Calculations on monoclinic ordered In0.5Ga0.25Al0.25Sb0.5As0.5 (Cm) (-0.8% uniaxial strain along [001]) with DFT-r2SCAN yield a strain energy of 0.472 meV/atom and a uniaxial stress (tension positive) of -0.635 GPa.

Calculations on orthorhombic GaAlNBi (Pmn21) (+2.4% biaxial strain in the (010) plane) with rev-vdW-DF2 (remark: doubtful) yield a strain energy of 9.588 meV/atom.

With PET-MAD-S 1.6 (machine-learned potential), we obtain for tetragonal V5Se4 (I4/m) (+2.25% biaxial strain in the (001) plane, other dimensions held) a strain energy of 12.37 meV/atom and an average in-plane stress (tensile positive) of 5.239 GPa.

Calculations on InB3N4 (Amm2) (+0.75% biaxial strain in the (010) plane) with GFN1-xTB (tight binding) (remark: doubtful: it relaxed to a cell whose proportions differ from the given one's by over 8%) yield a strain energy of 1.967 meV/atom and an average in-plane stress (tensile positive) of 3.397 GPa.

With DFT-PBEsol, we obtain for changchengite (BiIrS) (-1.2% uniaxial strain along [001]) a strain energy of 2.139 meV/atom and a uniaxial stress (tension positive) of -2.979 GPa.

With MACE-MPA-0 (machine-learned potential), we obtain for trigonal RuNiF6 (P312) (-1% uniaxial strain along [1-100]) a strain energy of 0.316 meV/atom and a uniaxial stress (tension positive) of -0.849 GPa.

With DFT-PBEsol, we obtain for FeSi-type ruthenium monosilicide (-0.75% biaxial strain in the (111) plane) a strain energy of 2.170 meV/atom and an average in-plane stress (tensile positive) of -3.636 GPa.

Calculations on rhombohedral ordered Mg0.25Cd0.75S0.5Se0.5 (R3m) (+3% biaxial strain in the (0001) plane) with DFT-PBEsol yield a strain energy of 13.10 meV/atom and an average in-plane stress (tensile positive) of 3.481 GPa.

Calculations on Fe2CoAl2Ga2 (Fmmm) (-4.5% biaxial strain in the (001) plane, other dimensions held) with PET-OMAD-S (machine-learned potential) yield a strain energy of 77.29 meV/atom and an average in-plane stress (tensile positive) of -24.40 GPa.

With GFN1-xTB (tight binding), we obtain for tetragonal Sn2Si5C (I-4) (+1.2% biaxial strain in the (001) plane) a strain energy of 2.228 meV/atom and an average in-plane stress (tensile positive) of 1.446 GPa.

With MEAM (force field), we obtain for tetragonal Pd2Ti (I4/mmm) (-1.5% uniaxial strain along [100]) a strain energy of 0.623 meV/atom and a uniaxial stress (tension positive) of -0.849 GPa.

With GAM, we obtain for orthorhombic Ca3SiO (Imma) (-4.5% biaxial strain in the (010) plane) a strain energy of 41.95 meV/atom and an average in-plane stress (tensile positive) of -7.522 GPa.

With DFT (LDA), we obtain for rhombohedral Fe3VTa2 (R-3m) (+4.5% biaxial strain in the (0001) plane, other dimensions held) (remark: doubtful) a strain energy of 89.29 meV/atom and an average in-plane stress (tensile positive) of 22.84 GPa.

Calculations on tetragonal AlGaZnS4 (I-4) (-1.2% biaxial strain in the (001) plane) with DFT-r2SCAN yield a strain energy of 1.506 meV/atom and an average in-plane stress (tensile positive) of -0.908 GPa.

Calculations on cubic RhRbCs2O6 (Fm-3m) (+2% biaxial strain in the (001) plane, other dimensions held) with DFT-r2SCAN yield a strain energy of 3.936 meV/atom and an average in-plane stress (tensile positive) of 1.711 GPa.

Calculations on monoclinic Ga3Ir2Mg2 (C2/m) (+2.4% biaxial strain in the (001) plane, other dimensions held) with DFT-PBEsol (remark: doubtful) yield a strain energy of 11.76 meV/atom.

With PET-OMat-S (machine-learned potential), we obtain for chalcopyrite silver gallium sulfide (I-42d) (+1.6% biaxial strain in the (110) plane) a strain energy of 3.553 meV/atom and an average in-plane stress (tensile positive) of 1.595 GPa.

Calculations on hcp cobalt (P63/mmc) (-2.4% uniaxial strain along [1-100]) with MACE-MPA-0 (machine-learned potential) yield a strain energy of 5.130 meV/atom and a uniaxial stress (tension positive) of -6.346 GPa.

Calculations on PdAuCu3 (C2/c) (+4.5% shear strain between [010] and [100]) with PET-MAD-S 1.6 (machine-learned potential) yield a strain energy of 5.053 meV/atom and a σ_shear of 2.716 GPa.

Calculations on orthorhombic FeMn3Nb4 (Pmmm) (-1.6% biaxial strain in the (010) plane) with PET-OMat-S (machine-learned potential) yield a strain energy of 7.401 meV/atom and an average in-plane stress (tensile positive) of -5.202 GPa.

Calculations on monoclinic ordered Ga0.125Al0.875P0.25As0.75 (Pm) (+1% biaxial strain in the (100) plane) with PET-MAD-S 1.6+D3(BJ) (machine-learned potential) yield a strain energy of 1.822 meV/atom and an average in-plane stress (tensile positive) of 1.294 GPa.

With DFT-PBEsol, we obtain for Cd2Hg4S3Se3 (Cm) (-2.4% biaxial strain in the (100) plane, other dimensions held) a strain energy of 12.63 meV/atom and an average in-plane stress (tensile positive) of -3.161 GPa.

With MACE-MPA-0 (machine-learned potential), we obtain for monoclinic SnCdCu2SeTe3 (Cm) (-3% uniaxial strain along [100]) a strain energy of 3.645 meV/atom and a uniaxial stress (tension positive) of -1.297 GPa.

Calculations on Sr3Mg2Ag2Bi4 (P-3m1) (+2.4% biaxial strain in the (0001) plane) with PET-OMat-S (machine-learned potential) yield a strain energy of 8.914 meV/atom and an average in-plane stress (tensile positive) of 1.793 GPa.